DFT results

When a free-standing (0001) film of 4 cation layers cut from wurtzite (P63mc) AlN (2×2 cell, with 1 × (N³⁻ added on the positive face and N³⁻ taken off on the negative face) per 33 Å² cell) is calculated with r2SCAN+rVV10 (remark: not checked against measurements), the average metal–nitrogen bond distance for N bonded to 3 cations at the negatively poled surface is 1.79 Å and the Bader charge averaged over N atoms bound to 3 cations on the face with negative polarization charge is -2.31 e.